compound	space group	case	theory	remark	result	experiment
Ni2Cu3	C2/m	-	r2SCAN	-	unit cell dimension a 7.850 Å; cell length b 3.542 Å; c lattice constant 5.557 Å; ρ 9.302 g/cm³; mean nearest-neighbour distance 2.482 Å; β angle of the conventional unit cell 134.6 deg	-
cubic iron zinc oxide (Fe5ZnO8)	F-43m	-0.5% uniaxial strain along [111]	PBEsol	not the ground state	magnetic moment 0.57 Bohr magnetons per atom	unstrained Zn0.5Fe2.5O4 (alloy, spinel, Fd-3m): saturation moment per atom = 0.829 μB
CdMnSeTe	R3m	+2% uniaxial strain along [0001]	PBEsol	not the ground state	magnetic moment 1.25 Bohr magnetons per atom	-
trigonal Zr4Al2CN	P-3m1	-	PBE	-	near-Fermi-level density of states (DOS, window half-width ≈ 0.2 eV) 0.365 states/eV per atom	-